* the aqueous cleavage of the Si-Ge bond of Si(GeH3)(OH)2-GeH3 (a cluster model of SiGe) by F⁻, 2 further explicit waters, etchant at 1 mol/L, associative path: ωB97M-V/SMD//B3LYP-D4 (remark: this method missed its lab check) relative electronic energy of the pre-reactive complex (separated reactants set to zero) -61.7 kJ mol⁻¹, electronic energy of TS1 (Si–F bond formation) relative to the isolated reactants -42.9 kJ mol⁻¹, E_el(INT1, adduct) − E_el(separated reactants) -60.4 kJ mol⁻¹, TS2 electronic energy (Si-Ge bond breaks, vs. free reactants) -50.3 kJ mol⁻¹, electronic energy of the post-cleavage intermediate Int2 (new ligand on the central atom) relative to the separated-reactant asymptote -68.9 kJ mol⁻¹, ΔE_el of the H-transfer transition state TS3 vs. separated reactants -45.9 kJ mol⁻¹
* the aqueous cleavage of the Al-O bond of Al(OH)2(H2O)-OSi(OH)3 (a cluster model of a silicate of Al) by H3PO4, 3 further explicit waters, etchant at 1 mol/L, a path on which the metal first binds the new group: ωB97M-V/SMD//B3LYP-D4 (remark: this method missed its lab check; includes the metal's uptake of water; the metal may hold too few waters; forms with a further bridge, which can be much lower, were left out) relative electronic energy of the pre-reactive complex (separated reactants set to zero) -114.1 kJ mol⁻¹, electronic energy of the first intermediate (bond intact, new non-water ligand on the metal) relative to the separated reactants -103.5 kJ mol⁻¹, second-intermediate electronic energy (bond not yet cleaved, incoming non-water group coordinated to the metal, zero at infinitely separated reactants) -149.2 kJ mol⁻¹, ΔE(TS3) vs. separated reactants (2 H transfers) -96.5 kJ mol⁻¹
* aqueous-phase Si–N bond cleavage of Si(OSiH3)(NH2)2–NHSiH3 (silicon oxynitride cluster) involving two HF, 3 further explicit waters, etchant at 1 mol/L, its parts already together, associative path: ωB97M-V/SMD//B3LYP-D4 (remark: this method missed its lab check) relative electronic energy of the pre-reactive complex (separated reactants set to zero) -75.6 kJ mol⁻¹, electronic energy of TS1 (Si–F bond formation) relative to the isolated reactants -64.0 kJ mol⁻¹, E_el(INT1, adduct) − E_el(separated reactants) -121.6 kJ mol⁻¹, TS2 electronic energy (2 × H transfer, vs. free reactants) -110.7 kJ mol⁻¹, electronic energy change on forming the second intermediate (an adduct) from the isolated reactants -150.9 kJ mol⁻¹, electronic energy of TS3 (Si–O bond formation) relative to separated reactants -126.6 kJ mol⁻¹
* aqueous oxidation of the Ge-Ge bond of Ge(OGeH3)3-GeH3 (a cluster model of germanium under its native oxide) by H2O2, 3 further explicit waters, etchant at 1 mol/L, multistep oxidation: ωB97M-V/SMD//B3LYP-D4 (remark: this method missed its lab check) relative electronic energy of the pre-reactive complex (separated reactants set to zero) -46.5 kJ mol⁻¹, E_el(TS1) − E_el(separated reactants) for Ge–O bond formation with 2 H transfers 23.2 kJ mol⁻¹, electronic energy of the adduct intermediate relative to the separated reactants 17.8 kJ mol⁻¹, ΔE(TS2) relative to separated reactants, Ge-O formation with Ge-Ge and O-O cleavage and H transfer 52.3 kJ mol⁻¹, E_el(product complex) − E_el(separated reactants) -416.1 kJ mol⁻¹